DFT results

[transition-state theory on r2SCAN+rVV10 (no better than guessing on published processes)] bare Mo(110) versus amorphous TiO2 with 4.1 OH per nm², initial uptake of MoO2Cl2 after the inhibitor butanal (100 Pa; a full layer wherever it stays), precursor at 10 Pa (remark: this method missed its lab check on sticking probabilities; first steps on ideal surfaces, not a film's selectivity; one patch of a glass that a learned potential made; this approach missed its lab check on selectivity; uptake on Mo(110) is rough; uptake on TiO2 is rough): log10 of the uptake rate ratio of Mo(110) to TiO2 at 250 °C = -10.8, log10 of the uptake rate ratio of Mo(110) to TiO2 at 400 °C = -9.4, log10 of the uptake rate ratio of Mo(110) to TiO2 at 550 °C = -8.4